At the MS2 level, ordered Ga0.25Al0.75As0.5Sb0.5 (Pm, #6) shows an E_form of -0.4 eV atom⁻¹. At the HSE06 hybrid DFT level, Ir substituting for Mo in A15 Mo3Si (substitution level 1/24) shows a substitutional energy of 0.9 eV. According to r2SCAN meta-GGA, SrNiIn (Pnma, #62) has a volume of 23 Å^3/atom. According to DFT (PBEsol), P substituting for B in Ru7B3 (P63mc, #186) (doped with 16.7% phosphorus) has a DOS near EF (about ±0.4 eV) of 0.900 states/eV per atom. At the r2SCAN+SOC level, the (001) facet of La5SiTe4 (I4/m, #87) (thickness t = 12.7 Å) shows a DOS near EF (about ±0.2 eV) of 0.520 states/eV per atom. At the MACE-MPA-0 (machine-learned potential) level, MgCu2SiS2Se2 (Fmm2, #42) shows a volume of 21 Å^3/atom. According to mTASK, Mg3BeCd2Se6 (P1, #1) has a me* of 0.28 m0. At the PET-OMat-S (machine-learned potential) level, WPt4Cu3 (I4/mmm, #139) shows a wavenumber of the lowest-lying optical phonon at the Brillouin zone centre (negative if imaginary) of 75.14 cm-1. According to MACE-MPA-0 (machine-learned potential), Ca2Pd3RhGe2P2 (C2, #5) has an E_form of -0.8 eV atom⁻¹. At the HSE06 hybrid DFT level, Co substituting for Ti in TiAl2 (I41/amd) (1 in 8) shows a DOS near EF (about ±0.4 eV) of 0.308 states/eV per atom, a spin polarisation near the Fermi level of 2.19 %, a cell spin magnetic moment of 1.438 μB and a largest single-site spin moment (m_max) of 1.716 μB. According to HSEsol, the (010) facet of Zr4Zn2S (C2/m, #12) (thickness t = 9.4 Å) has a DOS near EF (about ±0.2 eV) of 0.684 states/eV per atom. At the HSE06+D3(BJ) level, a sheet of ordered Hf0.5Zr0.5SSe (C2/m, #12) (1L nanosheet) shows a calculated band gap of 1.5 eV. According to r2SCAN meta-GGA, the (100) facet of CoNbGe2 (P4/nmm, #129) (thickness t = 7.4 Å) has a workfunction of 4.5 eV. According to r2SCAN meta-GGA, the (100) facet of BaRh2Zn2 (I4/mmm, #139) (thickness t = 11.2 Å) has a surface energy of 1.1 J m-2. At the HSE06 hybrid DFT level, the (010) surface of La2Mn2CGe2 (C2/m) (10.2 Å film) shows a DOS near EF (about ±0.2 eV) of 0.389 states/eV per atom, a spin polarisation near the Fermi level of 12.48 % and a largest single-site spin moment (m_max) of 3.295 μB. According to r2SCAN+D3(BJ), the (11-20) facet of AlB2 (P6/mmm, #191) (thickness t = 7.5 Å) has a calculated band gap of 0.0 eV. At the HSE06 hybrid DFT level, the (100) facet of MnPd2Ga (I4/mmm, #139) (thickness t = 5.9 Å) shows a magnetic moment per atom of 1.2 μB per atom. At the HSE06 hybrid DFT level, ordered Sr0.5Ca0.5CuAs (P-3m1, #164) shows an E_form of -0.9 eV atom⁻¹. At the r2SCAN+D3(BJ)-ATM level, a neutral vacant Zn site in ZnP2O4H4 (Pmma, #51) (44-site supercell) shows a cell spin magnetic moment of 1.997 μB and a largest single-site spin moment (m_max) of 0.315 μB. According to r2SCAN+SOC, Re substituting for Pd (site 1 of 2) in D022 TaPd3 (substitution level 1/27) has a DOS near EF (about ±0.4 eV) of 0.428 states/eV per atom. At the DFT (PBEsol) level, P substituting for N (site 1 of 3) in Hf3Cr2C2N3 (R3m, #160) (substitution level 1/12) shows a DOS near EF (about ±0.4 eV) of 0.454 states/eV per atom, a spin polarisation near the Fermi level of 38.37 % and a largest single-site spin moment (m_max) of 1.885 μB. At the HSE06 hybrid DFT level, a sheet of ordered ZrSe1.5Te0.5 shows a calculated maximum gap around the Fermi energy of 0.584 eV and a calculated energy of the lowest unoccupied state relative to the highest occupied state of 0.584 eV. According to r2SCAN meta-GGA, a neutral Ir-on-Cr antisite defect in CrIr2Rh (P4/mmm, #123) (32-site supercell) has a DOS near EF (about ±0.4 eV) of 0.812 states/eV per atom, a spin polarisation near the Fermi level of 27.81 %, a cell spin magnetic moment of 11.69 μB and a largest single-site spin moment (m_max) of 2.620 μB. According to mBEEF, the (110) facet of HfFePtAl (F-43m, #216) (thickness t = 6.6 Å) has a spin polarisation near the Fermi level of -26.52 % and a largest single-site spin moment (m_max) of 2.622 μB. According to HISS+SOC, the (110) facet of Ta2VMo3 (P4/mmm, #123) (thickness t = 8.9 Å) has a DOS near EF (about ±0.2 eV) of 0.604 states/eV per atom. At the HSE06 hybrid DFT level, Al substituting for As in Cu3AsS4 (P-43m) (1 in 4) shows a DOS near EF (about ±0.4 eV) of 0.360 states/eV per atom. At the BEEF-vdW level, Sb substituting for Sn (site 2 of 2) in AgCu5Sn2 (Pmm2, #25) (doped with 12.5% antimony) shows a DOS near EF (about ±0.4 eV) of 0.261 states/eV per atom. According to HSE06 hybrid DFT, Sn substituting for Sb (site 3 of 4) in In5Al2Sb7 (Imm2, #44) (substitution level 1/14) (remark: doubtful: it includes the strain energy of another functional's geometry) has a substitutional energy of 1.1 eV. According to DFT (PBEsol), ordered PtSe0.5S0.5 (P4/mmm, #123) has a shear sound speed (polycrystalline) of 1.652 km s⁻¹ and a θD^el of 218.3 K. At the HSE06 hybrid DFT level, the (10-10) facet of ordered Ta0.5Nb0.5N (P-62m, #189) (thickness t = 14.6 Å) shows a workfunction of 4.5 eV. At the HSE06 hybrid DFT level, Pb4Ti2ZrSnO12 (Fmm2, #42) shows an E_form of -2.2 eV atom⁻¹. According to SevenNet-0 (machine-learned potential), In substituting for Mg in Mg2TaPd9 (P4/mmm, #123) (substitution level 1/8) has a substitutional energy of 0.3 eV.